Calculated properties

- PbSeO4 (P21/c): HSE06 optical dielectric constant 3.63, refractive index (RI) 1.91, birefringence Δn 0.063, R (below Eg) 0.097, electronic polarisability 10.1 Å³ per formula unit; vs measured: refractive index 1.96 (at 589 nm, least principal value)
- Sr3MgPdO6 (R-3c): HSE06 optical dielectric constant 4.17, refractive index (RI) 2.04, birefringence Δn 0.068, R (below Eg) 0.117, electronic polarisability 18.1 Å³ per formula unit